First-principles data

| compound | system | theory | remark | result |
|---|---|---|---|---|
| O vacancy near the amorphous SiO₂/β-Ga₂O₃(2̄01) interface | site 3.0 Å inside β-Ga₂O₃, measured from interface 2, coordinated by 4 Ga | HSE06 | one site in one model; one charge is only metastable; this method missed its lab check; includes rebonding | vertical level above valence band of β-Ga2O3 (charge -1 to 0) 2.78 eV; relaxation energy after the vertical transition (charge -1 to 0) 1.60 eV; mass-weighted displacement ΔQ between the charge states (0/-1) 13.8 amu^½ Å |
| reaction Ru(CH2CHCHCH2)(PhEt)* → Ru(CH2CHCHCH)(PhEt)* + H* on Ru(0001) precovered with 7.5 NH per nm² | 1.59 nm² cell, PhEt: ethylbenzene | harmonic transition-state theory on RPBE//rev-vdW-DF2 | an adsorbate's ring lies on the surface, and has nearly left its metal; the layer has a lower arrangement that the search missed; the barrier may be far too high, as the path may not begin at the reactant's lowest pose; may be too fast, as any rise to the separated fragments isn't counted; the reactant is unbound in this method, so this means little | log10 of the forward rate constant in s⁻¹ (200 °C) 4.5; log10 of the forward rate constant in s⁻¹ (300 °C) 6.1; log10 of the forward rate constant in s⁻¹ (400 °C) 7.3 |
| dimerized Ge(100) (2×1) fully covered by OH/H pairs, one per dimer, with the OH groups in line along one side of the row | C atom (in C4H10AlO; bonded to 3 H and Al) of the adsorbed product of the step O-H* + AlMe2(OiPr) → O-AlMe(OiPr)* + CH4, surface coverage 0.78 nm⁻² | r²SCAN+rVV10 | the product may have lower forms | bond length C-H 1.09 Å; bond length C-Al 1.95 Å; height above the adsorbate-free surface's top heavy atom 2.6 Å |
| Si(100) (2×1) dimer surface, one OH and one H per dimer, OH on the same-side atom of successive dimers | reaction O-H* + Sn(NMe2)4 → O-Sn(NMe2)3* + HNMe2 (first ligand exchange), cell cross-section 1.18 nm² parallel to the surface | transition-state theory on ωB97M-V//r²SCAN+rVV10 | r2SCAN+rVV10 missed its lab check on barriers; a lower path may exist | log10 of the rate constant of crossing the barrier in s⁻¹ (from the adsorbed state, 100 °C) 11.8; log10 of the rate constant of crossing the barrier in s⁻¹ (from the adsorbed state, 200 °C) 12.1 |
| product complex of the gas-phase protolysis RhCp(CO)2 + CH3SH → Rh(CH3S)(CO)2 + CpH | in the singlet electronic state | ωB97X-D3(BJ) | - | entropy at 298 K and 1 bar relative to the separated reactants -164.6 J/(mol K); total Hirshfeld charge on the first reactant's atoms 0.19 e |
| gas-phase WCl₅···Ga(CH₃)₃ adduct formed prior to ligand exchange to W(CH₃)Cl₄ and Ga(CH₃)₂Cl | calculated as a doublet | PBE0-D3(BJ)//ωB97X-D3(BJ) | not checked against measurements; strong spin-orbit coupling is left out | enthalpy at 298 K relative to the separated reactants -24.9 kJ/mol |
| α-cristobalite SiO₂(101) surface with 4.9 single silanol groups per nm² | O atom (in C4H13N2O3Si; bonded to O and C) of the adsorbed product of the step O-SiH(NMe2)2* + O3 → O-SiH(NMe2)(NMeCH2-OOOH)* (earlier: SiH(NMe2)3 binds at O-H and loses NMe2 as HNMe2), surface coverage 0.61 nm⁻² | r²SCAN+rVV10 | the product may have lower forms | bond length O-O 1.45 Å; bond length O-C 1.46 Å; height above the adsorbate-free surface's top heavy atom 1.6 Å |
| amorphous In-Zn oxide (In:Zn = 2:1) | In atom (bonded to 5 O; to 6 O without the defect; 2.69 Å from the defect) at an O vacancy (charge +2; the missing O was bonded to 4 In; nearest metals In at 2.4 Å, In at 2.5 Å, In at 2.5 Å, In at 2.7 Å and Zn at 3.5 Å) | r2SCAN | such values missed their lab check, which had only other elements; a learned potential made the glass | quadrupole coupling C_Q of ¹¹⁵In 215 MHz; field-gradient asymmetry η 0.45 |
| zinc-blende ZnS | Hᵢ-Cl_S associate, charge 0, atom: Cl with 4 Zn at 2.36 to 2.79 Å, part of the defect | HSE06 ΔSCF on r²SCAN geometries | such values missed their lab check, which had only other elements | core-level Cl 2p binding-energy shift (relative to Cl on S's site at charge +1) -1.11 eV |
| fluorine incorporated in place of oxygen in an amorphous oxide of In, Ga and Zn in the atomic ratio 1:4:1 | at the oxygen position bound to gallium at 1.82, 2.03 and 2.18 Å and to indium at 2.34 Å before defect formation | HISS | a learned potential made the glass; not checked against measurements; one site in one model | Fermi level, counted upwards from the conduction band minimum, at which the ion takes two electrons and parts into a neutral O vacancy and a distant ion (charge +1) -0.14 eV |
| La₂O₃(0001) (hexagonal phase, clean surface) | N atom (bonded to 2 H and C, and to La of the surface; donating 2 H bonds to O) of intact adsorbed aniline, surface coverage 0.83 nm⁻² | PBEsol ΔSCF on r²SCAN+rVV10 geometries | its lab check passed, but had no case like this; a little less sure, as it converged slowly | core-level N 1s binding energy (from the vacuum level of the adsorbate-free surface, calibrated to one measured line) 404.06 eV |
| Cl diffusion along the Σ13 (510)[001] symmetric tilt grain boundary in fcc Cu | - | RPBE | the same calculation in r2SCAN missed its lab check | activation energy including any defect formation (along [001]) 0.93 eV; activation energy including any defect formation (along [1-50]) 1.98 eV; activation energy in the easiest direction minus the bulk's -0.31 eV; activation energy in the easiest direction minus the bulk's, plus the segregation energy -1.78 eV |